Calculated properties

Task: estimate the HSE06 result for oxygen interstitial near the heterointerface of an amorphous HfO$_{2}$ film on amorphous In$_{2}$O$_{3}$ (3.4 Å from interface 2 in a-HfO$_{2}$, coordinated by 3 Hf and 1 O in the 0 charge state and by 3 Hf in the -2 charge state) (remark: one site in one model; a metastable level; its depth differs with its charge; this method missed its lab check).
Answer: (-1/-2) charge transition level above the VBM of amorphous In$_{2}$O$_{3}$ 1.96 eV, E$_{CBM}$(a-In$_{2}$O$_{3}$) − ε(-1/-2) 0.08 eV, (-1/-2) charge transition level above the VBM of amorphous HfO$_{2}$ 1.98 eV and E$_{CBM}$(a-HfO$_{2}$) − ε(-1/-2) 3.57 eV